Computed values

The vacancy–W complex (VO–WHf) in baddeleyite-type HfO$_2$ (in its lowest form at each charge) was studied in HSE06 hybrid DFT (remark: not checked against measurements), where its relaxation volume (charge +1, Fermi level at the valence band top) equals -5.1 Å³ and its relaxation volume (charge +1, Fermi level at the conduction band bottom) equals -5.0 Å³.
Within LAK on r2SCAN geometries, an O atom (bonded to 4 In; to 3 In without the defect; 2.83 Å from the defect) at an O vacancy holding two H (charge 0; as two H on metals; the missing O was bonded to 4 In; nearest metals In at 2.0 Å, In at 2.1 Å, In at 2.9 Å, In at 3.2 Å and In at 3.6 Å) in amorphous In2O3 (remark: such values missed their lab check; a learned potential made the glass; the structure isn't a minimum in HSE06) is found to have a quadrupole coupling C_Q of ¹⁷O of 3.17 MHz.
The reaction Si(nBu)(OH)3 → C4H11O3Si* + H* (by O-H scission, with the H going to the surface's N; Si(nBu)(OH)3 = butyltrihydroxysilane) on bare TiN(100) surface (1.16 nm² cell) was studied in optB88-vdW//r2SCAN+rVV10 (remark: not checked against measurements), where its reaction energy (from the separated reactants to the adsorbed products) equals -1.92 eV.
the reaction Ru(Me-amd)2(CO)2(g) + 2 Al(CH3)3(g) → Ru(s) + 2 Al(Me-amd)(CH3)2(g) + C2H6(g) + 2 CO(g) (Me-amd: N,N'-dimethylacetamidinate) was studied in RPBE//rev-vdW-DF2 (remark: this method missed its lab check, putting depositions too far uphill), where its electronic reaction energy equals -1.92 eV, its reaction free energy with each gas at 1 bar (200 °C) equals -3.08 eV, its reaction free energy with each gas at 1 bar (300 °C) equals -3.32 eV and its reaction free energy with each gas at 1 bar (400 °C) equals -3.55 eV.
Within DD-RSH-CAM, an Ar interstitial defect (Ar$_{\mathrm{i}}$) in 3C-SiC (remark: the carriers may be the host's own; a lower state may be missing; this method missed its lab check on levels) is found to have an emission width at 300 K (hole capture at charge +1) of 0.39 eV.
Within r2SCAN meta-GGA, an O atom (bonded to 3 In and 1 Ga; 3.27 Å from the defect) at interstitial H (charge -1; as H on metal; nearest metals In at 1.8 Å, In at 2.2 Å, Ga at 2.3 Å, In at 2.6 Å and Ga at 3.5 Å) in amorphous InGaO_x (In/Ga = 2/1) (remark: not checked against measurements; a learned potential made the glass; usually not the lowest form at this charge; without the cell's charged background, about 0.2 eV higher per unit of positive charge; with the core hole its sign may differ) is found to have an initial-state O 1s binding-energy shift (relative to its element's mean in the defect-free film) of 0.55 eV and an initial-state O 1s binding-energy shift (relative to the same atom without the defect) of -0.08 eV.
Within r2SCAN+rVV10, the band of the umbrella of SiH3 bonded to Si (mixed with the wag of SiH2 bonded to C and Si; one mode per cell) at the reacting site after the step Si2H6(g) → Si2H5* + H* (at the two atoms of one dimer (bare Si and bare C)) on Si(001)-2×1 surface without adsorbates (2.4 nm² cell) (remark: not checked against measurements; this method's intensities are noisy on Si and Ge, and weak ones by twofold or more; the product may have lower forms) is found to have an infrared intensity (per cell, field normal to the surface) of 0.5 km/mol.
the cleavage of the Y–O bond by HCl in water for the Y(OH)F(H$_2$O)-OY(OH)$_2$(H$_2$O) cluster model of Y$_2$O$_3$ (3 further explicit waters, etchant at 1 mol/L, its parts already together, an alternative to the lowest path found, a path on which the metal first binds the new group) was studied in ωB97M-V/C-PCM//B3LYP-D4 (remark: this method missed its lab check; the metal has fewer neighbors than in many solids, so may react far more easily than its film; the metal may hold too few waters; ωB97M-V's barriers on metals are below measured ones; forms with a further bridge, which can be much lower, were left out), where its Gibbs energy barrier at 25 °C (largest rise from the reactants or any minimum reached first) equals 77.6 kJ/mol.